Calculated properties

Compound & Space group & Case & Method & Remark & Result \\
\hline
AlAs & - & defect pair of beryllium on the aluminum site and an arsenic monovacancy, in its lowest form at each charge & HSE & not checked against measurements & change in formation energy at a hydrostatic volume change of -1.5% (charge +2, Fermi level at the valence band top) 48 meV; change in formation energy at a hydrostatic volume change of +1.5% (charge +2, Fermi level at the valence band top) -53 meV; change in formation energy at -2% biaxial strain in the (001) plane in the most favourable orientation (charge +2, Fermi level at the valence band top) 172 meV; change in formation energy at +2% biaxial strain in the (001) plane in the most favourable orientation (charge +2, Fermi level at the valence band top) 142 meV; change in formation energy at -1% strain under uniaxial stress along [110] in the most favourable orientation (charge +2, Fermi level at the valence band top) 131 meV; change in formation energy at +1% strain under uniaxial stress along [110] in the most favourable orientation (charge +2, Fermi level at the valence band top) 36 meV \\
wurtzite BeO & P63mc, hexagonal & defect pair of lithium on the beryllium site and a beryllium monovacancy, in its lowest form at each charge & HSE & not checked against measurements & change in formation energy at a hydrostatic volume change of -1.5% (charge 0) 146 meV; change in formation energy at a hydrostatic volume change of +1.5% (charge 0) -156 meV; change in formation energy at -2% biaxial strain in the (001) plane (charge 0) 287 meV; change in formation energy at +2% biaxial strain in the (001) plane (charge 0) -396 meV; change in formation energy at -1% strain under uniaxial stress along [100] in the most favourable orientation (charge 0) 52 meV; change in formation energy at +1% strain under uniaxial stress along [100] in the most favourable orientation (charge 0) -74 meV \\
TeZn & - & tellurium–zinc divacancy, in its lowest form at each charge & HSE & not checked against measurements & change in formation energy at a hydrostatic volume change of -1.5% (charge -2, Fermi level at the valence band top) -159 meV; change in formation energy at a hydrostatic volume change of +1.5% (charge -2, Fermi level at the valence band top) 118 meV; change in formation energy at -2% biaxial strain in the (001) plane in the most favourable orientation (charge -2, Fermi level at the valence band top) -448 meV; change in formation energy at +2% biaxial strain in the (001) plane in the most favourable orientation (charge -2, Fermi level at the valence band top) -118 meV; change in formation energy at -1% strain under uniaxial stress along [110] in the most favourable orientation (charge -2, Fermi level at the valence band top) -203 meV; change in formation energy at +1% strain under uniaxial stress along [110] in the most favourable orientation (charge -2, Fermi level at the valence band top) -40 meV \\
m-HfO2 & - & defect pair of scandium on the hafnium site and lithium at an interstitial site, in its lowest form at each charge & HSE & not checked against measurements & change in formation energy at a hydrostatic volume change of -1.5% (charge 0) 38 meV; change in formation energy at a hydrostatic volume change of +1.5% (charge 0) -36 meV; change in formation energy at -2% biaxial strain in the (001) plane (charge 0) 81 meV; change in formation energy at +2% biaxial strain in the (001) plane (charge 0) -78 meV; change in formation energy at -1% strain under uniaxial stress along [100] (charge 0) 36 meV; change in formation energy at +1% strain under uniaxial stress along [100] (charge 0) -36 meV \\
alpha-quartz O2Si & P3221, trigonal & defect pair of magnesium on the silicon site and nitrogen on the oxygen site, in its lowest form at each charge & HSE & the supercell may bias an open shell's anisotropy; not checked against measurements & change in formation energy at a hydrostatic volume change of -1.5% (charge +2, Fermi level at the valence band top) 27 meV; change in formation energy at a hydrostatic volume change of +1.5% (charge +2, Fermi level at the valence band top) -25 meV; change in formation energy at -2% biaxial strain in the (001) plane (charge +2, Fermi level at the valence band top) 92 meV; change in formation energy at +2% biaxial strain in the (001) plane (charge +2, Fermi level at the valence band top) -118 meV; change in formation energy at -1% strain under uniaxial stress along [100] in the most favourable orientation (charge +2, Fermi level at the valence band top) 0 meV; change in formation energy at +1% strain under uniaxial stress along [100] in the most favourable orientation (charge +2, Fermi level at the valence band top) -27 meV \\
diamond (C) & - & tin-vacancy complex, in its lowest form at each charge & HSE & - & change in formation energy at a hydrostatic volume change of -1.5% (charge 0) 457 meV; change in formation energy at a hydrostatic volume change of +1.5% (charge 0) -449 meV; change in formation energy at -2% biaxial strain in the (001) plane in the most favourable orientation (charge 0) 1048 meV; change in formation energy at +2% biaxial strain in the (001) plane in the most favourable orientation (charge 0) -1074 meV; change in formation energy at -1% strain under uniaxial stress along [110] in the most favourable orientation (charge 0) 120 meV; change in formation energy at +1% strain under uniaxial stress along [110] in the most favourable orientation (charge 0) -407 meV \\
zincblende Si0.5Ge0.5 & - & niobium on the silicon site, an ordered alloy, in its lowest form at each charge & HSE & not checked against measurements & change in formation energy at a hydrostatic volume change of -1.5% (charge -1, Fermi level at the valence band top) 94 meV; change in formation energy at a hydrostatic volume change of +1.5% (charge -1, Fermi level at the valence band top) -92 meV; change in formation energy at -2% biaxial strain in the (001) plane in the most favourable orientation (charge -1, Fermi level at the valence band top) 37 meV; change in formation energy at +2% biaxial strain in the (001) plane in the most favourable orientation (charge -1, Fermi level at the valence band top) -350 meV; change in formation energy at -1% strain under uniaxial stress along [110] in the most favourable orientation (charge -1, Fermi level at the valence band top) -36 meV; change in formation energy at +1% strain under uniaxial stress along [110] in the most favourable orientation (charge -1, Fermi level at the valence band top) -83 meV \\
Si & - & defect pair of sulfur at a substitutional site and selenium at a substitutional site, in its lowest form at each charge & HSE & - & change in formation energy at a hydrostatic volume change of -1.5% (charge +2, Fermi level at the valence band top) 58 meV; change in formation energy at a hydrostatic volume change of +1.5% (charge +2, Fermi level at the valence band top) -59 meV; change in formation energy at -2% biaxial strain in the (001) plane in the most favourable orientation (charge +2, Fermi level at the valence band top) 258 meV; change in formation energy at +2% biaxial strain in the (001) plane in the most favourable orientation (charge +2, Fermi level at the valence band top) 212 meV; change in formation energy at -1% strain under uniaxial stress along [110] in the most favourable orientation (charge +2, Fermi level at the valence band top) 104 meV; change in formation energy at +1% strain under uniaxial stress along [110] in the most favourable orientation (charge +2, Fermi level at the valence band top) -12 meV \\